Computed values

gaseous MoCl4(PMe3)2, name: tetrachlorobis(trimethylphosphine)molybdenum
functional: ωB97X-D3(BJ)
minimum center–ligand bond length r(Mo–Cl): 2.327 Å
longest center-to-ligand Mo–Cl distance: 2.340 Å
distance from central Mo to ligand P: 2.511 Å
minimum bond angle θ(Cl–Mo–Cl): 90 °
maximum Cl-Mo-Cl angle: 179 °
smallest angle subtended at molybdenum by its chlorine and phosphorus neighbours: 86 °

gas-phase reaction Ti(CH3CH(CH3)O)4 → Ti(CH3CH(CH3)O)3 + CH3CH(CH3)O
functional: optB88-vdW//PBE0-D3(BJ)
remark: not checked against measurements
molar reaction enthalpy at 298 K: 420.2 kJ/mol

monoclinic HfO2 in P21/c, N on O's site next to interstitial F, charge -1, spin 1/2, on the O site with 3 Hf at a mean 2.08 Å, about C1 symmetry, nucleus: O with 3 Hf at 2.04 to 2.09 Å, 2.44 Å from the atom with the most spin
functional: DD-PBE0 on HSE06 geometries
remark: this charge is never the stable one
Fermi contact hyperfine coupling a_iso of ¹⁷O: -32.2 MHz
anisotropic ¹⁷O hyperfine coupling constant b (A∥ = a + 2b): -11.8 MHz
¹⁷O C_Q: 0.77 MHz
Voronoi atomic spin population ρ: 0.069 electrons

ε-Au3In, structure optimized with r2SCAN, axes chosen so that b > c > a
functional: LAK + Boltzmann transport with a constant mean free path
remark: the same calculation in r2SCAN missed its lab check; the mean Hall coefficient's sign depends on the scattering that is assumed
ordinary low-field Hall coefficient R_H for B ∥ a at 295 K (negative for electrons): -0.476 ×10⁻¹⁰ m³/C
ordinary low-field Hall coefficient R_H for B ∥ b at 295 K (negative for electrons): 0.739 ×10⁻¹⁰ m³/C
low-field ordinary Hall coefficient R_H at 295 K for B ∥ c: 0.337 ×10⁻¹⁰ m³/C
directionally averaged low-field Hall coefficient R_0 at T = 295 K: 0.200 ×10⁻¹⁰ m³/C